Simulation summary

[harmonic transition-state theory on RPBE//rev-vdW-DF2] the reaction SiH3CH3* → CH3* + SiH3* on Ni/Si-terminated NiSi(111) precovered with 6.9 Cl per nm², 1.16 nm² cell (remark: the barrier may be too high, as the path starts above the reactants' lowest state; the saddle has no imaginary mode on a rigid slab; the layer rearranges into a higher form than its reference, and a lower one may exist; the reactant is unbound in this method, so this means little): log10 of the forward rate coefficient in s⁻¹ at 200 °C = -14.4, log10 of the forward rate coefficient in s⁻¹ at 300 °C = -9.9, log10 of the forward rate coefficient in s⁻¹ at 400 °C = -6.8
[harmonic transition-state theory on rev-vdW-DF2] the reaction Cu(P(CH3)3)(Cp)* + H* → Cu(P(CH3)3)* + CpH* on Al-terminated θ-CuAl2(001) precovered with 16.4 H per nm², 1.83 nm² cell (remark: this method missed its lab check on clean surfaces' barriers; the surface itself rearranges; the layer rearranges into a higher form than its reference, and a lower one may exist; the barrier may be too high, as the path starts above the reactants' lowest state; may include a further rebuilding of the surface; DFT didn't follow the whole path; may be too fast, as any rise to the separated fragments isn't counted): log10 of the forward rate constant in s⁻¹ at 200 °C, per site at unit coverages = 5.5, log10 of the forward rate constant in s⁻¹ at 300 °C, per site at unit coverages = 7.1, log10 of the forward rate constant in s⁻¹ at 400 °C, per site at unit coverages = 8.2
[harmonic transition-state theory on RPBE//rev-vdW-DF2] elementary step Ni(CH2CHCH)* → CH2CHCH* + Ni* on an Al/Ni-terminated NiAl(110) slab carrying 6.4 preadsorbed Al(CH3) per nm², surface cell area 0.94 nm² (remark: the layer rearranges into a higher form than its reference, and a lower one may exist; an adsorbed state may be short-lived): log10 of the forward rate coefficient in s⁻¹ at 200 °C = 7.8, log10 of the forward rate coefficient in s⁻¹ at 300 °C = 8.7, log10 of the forward rate coefficient in s⁻¹ at 400 °C = 9.4, 300 °C reverse rate constant per site at unit coverages, log10(k/s⁻¹) = 9.8
[harmonic transition-state theory on optB88-vdW//rev-vdW-DF2] elementary step CH2CCH(CH2)O* + O* → CH2CH(O)CCH* + OH* on Ir(100) (remark: the same calculation in rev-vdW-DF2 missed its lab check on barriers): log10 of the forward rate constant in s⁻¹ at 200 °C, per site at unit coverages = 4.8, log10 of the forward rate constant in s⁻¹ at 300 °C, per site at unit coverages = 6.2, log10 of the forward rate constant in s⁻¹ at 400 °C, per site at unit coverages = 7.2, 300 °C reverse rate constant per site at unit coverages, log10(k/s⁻¹) = 3.8
[harmonic transition-state theory on RPBE//rev-vdW-DF2] reaction Ti(N(CH3)2)2Cl2* + SiH3* → Ti(N(CH3)2)2Cl* + SiH3Cl* on Si/Ti-terminated C54-TiSi2(131) (axes a < b < c): log10 of the forward rate constant in s⁻¹ at 200 °C, per site at unit coverages = 3.1, log10 of the forward rate constant in s⁻¹ at 300 °C, per site at unit coverages = 5.2, log10 of the forward rate constant in s⁻¹ at 400 °C, per site at unit coverages = 6.7, 300 °C reverse rate constant per site at unit coverages, log10(k/s⁻¹) = 2.8
[harmonic transition-state theory on optB88-vdW//rev-vdW-DF2] reaction Mo(PhEt)* → Mo* + PhEt* on Mo(110), PhEt: ethylbenzene (remark: the same calculation in rev-vdW-DF2 missed its lab check on barriers; an adsorbate's ring lies on the surface, and has nearly left its metal): log10 of the forward rate coefficient in s⁻¹ at 200 °C = 8.8, log10 of the forward rate coefficient in s⁻¹ at 300 °C = 9.6, log10 of the forward rate coefficient in s⁻¹ at 400 °C = 10.1
[harmonic transition-state theory on r2SCAN+rVV10//rev-vdW-DF2] the reaction HCO* → CH* + O* on Si-terminated ZrSi2(021) (axes c < a < b) (remark: the same calculation in rev-vdW-DF2 missed its lab check on barriers; no saddle was found on the path): log10 of the forward rate coefficient in s⁻¹ at 200 °C = 6.5, log10 of the forward rate coefficient in s⁻¹ at 300 °C = 7.7, log10 of the forward rate coefficient in s⁻¹ at 400 °C = 8.5, 300 °C reverse rate constant per site at unit coverages, log10(k/s⁻¹) = -10.7
[harmonic transition-state theory on rev-vdW-DF2] reaction Rh(CH2CHCHCH2)(Cp)* → Rh(Cp)* + CH2CHCHCH2* on Rh(211) precovered with 7.9 O per nm², surface cell area 1.78 nm² (remark: this method missed its lab check on clean surfaces' barriers; the surface itself rearranges; the layer rearranges into a higher form than its reference, and a lower one may exist; only an estimate, as no saddle converged; may be too fast, as any rise to the separated fragments isn't counted): log10 of the forward rate coefficient in s⁻¹ at 200 °C = 7.5, log10 of the forward rate coefficient in s⁻¹ at 300 °C = 8.5, log10 of the forward rate coefficient in s⁻¹ at 400 °C = 9.3, log10 of the reactive sticking coefficient at 300 °C, neglecting site blocking by the layer = 0.0
[harmonic transition-state theory on r2SCAN+rVV10//rev-vdW-DF2] loss of one F atom from adsorbed Al(C2H5)F to the Al/Ru-terminated RuAl(110) surface, leaving Al(C2H5)* and F* (remark: the same calculation in rev-vdW-DF2 missed its lab check on barriers; the slab's lower magnetic state isn't used): log10 of the forward rate coefficient in s⁻¹ at 200 °C = 6.4, log10 of the forward rate coefficient in s⁻¹ at 300 °C = 7.7, log10 of the forward rate coefficient in s⁻¹ at 400 °C = 8.7, 300 °C reverse rate constant per site at unit coverages, log10(k/s⁻¹) = 13.1
[harmonic transition-state theory on r2SCAN+rVV10//rev-vdW-DF2] adsorbed SiH3CH3 splitting into adsorbed CH3 and SiH3 on tetragonal MoSi2(110) with Mo/Si termination (remark: the same calculation in rev-vdW-DF2 missed its lab check on barriers): log10 of the forward rate coefficient in s⁻¹ at 200 °C = -1.1, log10 of the forward rate coefficient in s⁻¹ at 300 °C = 1.2, log10 of the forward rate coefficient in s⁻¹ at 400 °C = 2.8, 300 °C reverse rate constant per site at unit coverages, log10(k/s⁻¹) = 7.6, log10 γ at 300 °C, γ = reaction probability per gas-surface collision = -1.8
[harmonic transition-state theory on rev-vdW-DF2] reaction (Cp)* → cyclo[CCHCHCHCH]* + H* on Si-terminated PtSi(011) (axes b < a < c) precovered with 15.8 Si per nm², surface cell area 1.58 nm² (remark: this method missed its lab check on clean surfaces' barriers; the surface itself rearranges; the layer rearranges into a higher form than its reference, and a lower one may exist; an adsorbed state may be short-lived; the search may have missed a lower arrangement of the layer): log10 of the forward rate coefficient in s⁻¹ at 200 °C = 1.4, log10 of the forward rate coefficient in s⁻¹ at 300 °C = 3.8, log10 of the forward rate coefficient in s⁻¹ at 400 °C = 5.6
[harmonic transition-state theory on r2SCAN+rVV10//rev-vdW-DF2] the reaction SiI3* → SiI2* + I* on Co/Si-terminated CoSi2(110) (remark: the same calculation in rev-vdW-DF2 missed its lab check on barriers; no saddle, as the path falls straight to the products): log10 of the forward rate coefficient in s⁻¹ at 200 °C = 12.5, log10 of the forward rate coefficient in s⁻¹ at 300 °C = 12.5, log10 of the forward rate coefficient in s⁻¹ at 400 °C = 12.5
[harmonic transition-state theory on optB88-vdW//rev-vdW-DF2] reaction RuF* → Ru* + F* on Ru/Si-terminated CsCl-type RuSi(110) precovered with 14.4 Ru per nm², surface cell area 0.97 nm² (remark: the same calculation in rev-vdW-DF2 missed its lab check on clean surfaces' barriers; the surface itself rearranges; the program warned about an electronic state): log10 of the forward rate coefficient in s⁻¹ at 200 °C = 5.2, log10 of the forward rate coefficient in s⁻¹ at 300 °C = 6.5, log10 of the forward rate coefficient in s⁻¹ at 400 °C = 7.4, 300 °C reverse rate constant per site at unit coverages, log10(k/s⁻¹) = 6.2
[harmonic transition-state theory on rev-vdW-DF2] reaction Zr(C2H5)I3* + H* → ZrI3* + C2H6* on Al-terminated D023-ZrAl3(110) (remark: this method missed its lab check on barriers): log10 of the forward rate constant in s⁻¹ at 200 °C, per site at unit coverages = 5.4, log10 of the forward rate constant in s⁻¹ at 300 °C, per site at unit coverages = 6.8, log10 of the forward rate constant in s⁻¹ at 400 °C, per site at unit coverages = 7.8, 300 °C reverse rate constant per site at unit coverages, log10(k/s⁻¹) = 5.6
[harmonic transition-state theory on RPBE//rev-vdW-DF2] dissociation of adsorbed Cp into adsorbed cyclo[CCHCHCHCH] and an adsorbed H atom on the Si-terminated Mo5Si3(110) surface: log10 of the forward rate coefficient in s⁻¹ at 200 °C = 4.3, log10 of the forward rate coefficient in s⁻¹ at 300 °C = 5.9, log10 of the forward rate coefficient in s⁻¹ at 400 °C = 7.0, 300 °C reverse rate constant per site at unit coverages, log10(k/s⁻¹) = 2.2
[harmonic transition-state theory on RPBE//rev-vdW-DF2] fragmentation of adsorbed AlH(CH3)Cl into AlHCl and CH3 adspecies on Al-terminated Ni2Al3(10-11): log10 of the forward rate coefficient in s⁻¹ at 200 °C = 1.8, log10 of the forward rate coefficient in s⁻¹ at 300 °C = 3.7, log10 of the forward rate coefficient in s⁻¹ at 400 °C = 5.1, 300 °C reverse rate constant per site at unit coverages, log10(k/s⁻¹) = 2.9, log10 γ at 300 °C, γ = reaction probability per gas-surface collision = -0.1